Simulation summary

Crystal  System  Method  Remark  log10 of the forward rate coefficient in s⁻¹ at 200 °C  log10 of the forward rate coefficient in s⁻¹ at 300 °C  log10 of the forward rate coefficient in s⁻¹ at 400 °C  Base-10 logarithm of the per-site reverse rate constant in s⁻¹ at 300 °C and unit coverages
dissociation of adsorbed HCOOH into adsorbed HCOO and H on Rh(211) with 1.7 preadsorbed Cp ligands per nm²  surface cell area 1.78 nm²  harmonic transition-state theory on optB88-vdW//rev-vdW-DF2  the same calculation in rev-vdW-DF2 missed its lab check on clean surfaces' barriers; the search may have missed a lower arrangement of the layer  11.7  12.0  12.1  3.1